Simulation summary

HSE06 on r2SCAN geometries predicts that an H atom (neighbours Ga at 1.59 Å (which has 3 O), Ga at 2.07 Å (4 O); nearest O at 2.56 and 2.56 Å) at interstitial H (charge -1; as H on metal; nearest metals Ga at 1.6 Å, Ga at 2.1 Å, Zn at 3.3 Å, In at 3.3 Å and Ga at 3.3 Å) in amorphous InGaZnO4 (a-InGaZnO4) (remark: such values missed their lab check, which had only other elements; a learned potential made the glass; usually not the lowest form at this charge) has a ²H QCC (C_Q) of 0.063 MHz and a quadrupolar asymmetry of 0.31.